Computed values

crystal & system & theory & remark & calculated HOMO–LUMO gap of the thin slab before the step, including surface states [eV] & pre-reaction highest occupied energy level of the slab with respect to vacuum [eV] & energy of the lowest unoccupied state of the initial slab, referenced to vacuum [eV] & calculated post-step slab gap (thin slab, incl. surface states, free of gaseous products) [eV] & highest occupied energy level of the slab relative to vacuum after the reaction step and removal of any gaseous product [eV] & position of the slab's lowest empty electronic level after the step and loss of any gaseous product (vacuum level set to zero) [eV] \\
\hline
amorphous SiO2 with an areal fluorine density of 4.1 atoms/nm² & etch step (*O)SiF3 + FNO(g) → *ONO + SiF4(g) (FNO breaking the last Si-O back bond; once the site has reacted with 2 HF), reaction site: Si, initial bonds to F: 1.56, 1.57 and 1.57 Å, to O: 1.60 Å, bond broken: 1.60 Å, cell area: 1.45 nm² & HSE06-D3(BJ)//r2SCAN+rVV10 & one edge is a state of the slab's back; one patch of a glass that a learned potential made; one site of one small amorphous model; the surface is metastable, as it has a lower form & 7.71 & -9.67 & -1.96 & 4.95 & -8.48 & -3.54 \\